DFT results

interface of In₀.₁₈₇₅Al₀.₈₁₂₅As₀.₉₃₇₅Sb₀.₀₆₂₅ with In₀.₆₈₇₅Al₀.₁₂₅Ga₀.₁₈₇₅As, coherently strained to (001)-oriented InP | HSE06 + SOC | Ec(In₀.₆₈₇₅Al₀.₁₂₅Ga₀.₁₈₇₅As) - Ec(In₀.₁₈₇₅Al₀.₈₁₂₅As₀.₉₃₇₅Sb₀.₀₆₂₅): -0.733 eV | Ev(In₀.₁₈₇₅Al₀.₈₁₂₅As₀.₉₃₇₅Sb₀.₀₆₂₅) - Ev(In₀.₆₈₇₅Al₀.₁₂₅Ga₀.₁₈₇₅As): -0.216 eV | computed energy gap of In₀.₁₈₇₅Al₀.₈₁₂₅As₀.₉₃₇₅Sb₀.₀₆₂₅: 1.66 eV | computed energy gap of In₀.₆₈₇₅Al₀.₁₂₅Ga₀.₁₈₇₅As: 0.708 eV
interface of InGaAs (50% In) with InGaAs (25% In), coherently strained to (001)-oriented In₀.₅Ga₀.₅As | HSE06 + SOC | Ec(In₀.₂₅Ga₀.₇₅As) - Ec(In₀.₅Ga₀.₅As): 0.0521 eV | Ev(In₀.₅Ga₀.₅As) - Ev(In₀.₂₅Ga₀.₇₅As): -0.0841 eV | computed energy gap of In₀.₅Ga₀.₅As: 0.681 eV | computed energy gap of In₀.₂₅Ga₀.₇₅As: 0.649 eV
interface of CdS₀.₁₈₇₅Se₀.₆₂₅Te₀.₁₈₇₅ with CdSe, coherently strained to (001)-oriented Hg₀.₅₆₂₅Mg₀.₄₃₇₅Se | HSE06 + SOC | Ec(CdSe) - Ec(CdS₀.₁₈₇₅Se₀.₆₂₅Te₀.₁₈₇₅): -0.0698 eV | Ev(CdS₀.₁₈₇₅Se₀.₆₂₅Te₀.₁₈₇₅) - Ev(CdSe): 0.185 eV | computed energy gap of CdS₀.₁₈₇₅Se₀.₆₂₅Te₀.₁₈₇₅: 1.26 eV | computed energy gap of CdSe: 1.38 eV
interface of LaAl₀.₅Sc₀.₅O₃ with KNbO₃, coherently strained to (001)-oriented La₀.₅Bi₀.₅Al₀.₅Sc₀.₅O₃ | a dielectric-dependent hybrid + SOC (remark: this method failed a lab check: barrier for electrons) | Ec(KNbO₃) - Ec(LaAl₀.₅Sc₀.₅O₃): -3.41 eV